When orthorhombic SrZn2Ge2O7 (space group Cmcm, No. 63) is calculated with r2SCAN, the fully quasi-harmonic mean linear thermal expansivity at room temperature computed with r2SCAN is 1.4 10⁻⁶/K, the percentage of the positive CTE contribution offset by negative-Grüneisen modes at room temperature (r2SCAN) is 67 % and the thermal expansion coefficient along the axis of lowest expansion at room temperature calculated with r2SCAN is -8.5 10⁻⁶/K. We ran r2SCAN on rhombohedral Na2Pd3In (space group R-3m, No. 166) and found that its fully quasi-harmonic mean linear thermal expansivity at room temperature computed with r2SCAN is 17.5 10⁻⁶/K, its percentage of the positive CTE contribution offset by negative-Grüneisen modes at room temperature (r2SCAN) is 0.0 % and its Eα² at room temperature (Young's modulus E, mean linear CTE α from r2SCAN) is 22.5 J/(m³ K²). When orthorhombic TbFeC2 (space group Amm2, No. 38) is calculated with r2SCAN, the fully quasi-harmonic mean linear thermal expansivity at room temperature computed with r2SCAN is 7.0 10⁻⁶/K and the percentage of the positive CTE contribution offset by negative-Grüneisen modes at room temperature (r2SCAN) is 0.0 %. When orthorhombic Na2AuBi (space group Cmcm, No. 63) is calculated with r2SCAN, fully quasi-harmonic, the fully quasi-harmonic mean linear thermal expansivity at room temperature computed with r2SCAN is 43.5 10⁻⁶/K. We ran r2SCAN on rhombohedral zinc orthoperiodate (space group R-3, No. 148) and found that its fully quasi-harmonic mean linear thermal expansivity at room temperature computed with r2SCAN is 10.5 10⁻⁶/K, its percentage of the positive CTE contribution offset by negative-Grüneisen modes at room temperature (r2SCAN) is 0.0 % and its mean linear CTE mismatch with 17 × 10⁻⁶/K at room temperature (r2SCAN) is 7.2 10⁻⁶/K. We ran r2SCAN, fully quasi-harmonic on hexagonal strontium hydride fluoride (space group P-62m, No. 189) and found that its fully quasi-harmonic mean linear thermal expansivity at room temperature computed with r2SCAN is 20.3 10⁻⁶/K. We ran r2SCAN, fully quasi-harmonic on cubic lanthanum hexaboride (space group Pm-3m, No. 221) and found that its fully quasi-harmonic mean linear thermal expansivity at room temperature computed with r2SCAN is 5.3 10⁻⁶/K. Experiment gives it a linear thermal expansion coefficient of 6.4 10⁻⁶/K (cubic, ceramic). We ran r2SCAN on tetragonal CsKMg2F6 (space group P4/mmm, No. 123) and found that its fully quasi-harmonic mean linear thermal expansivity at room temperature computed with r2SCAN is 22.5 10⁻⁶/K and its percentage of the positive CTE contribution offset by negative-Grüneisen modes at room temperature (r2SCAN) is 0.0 %.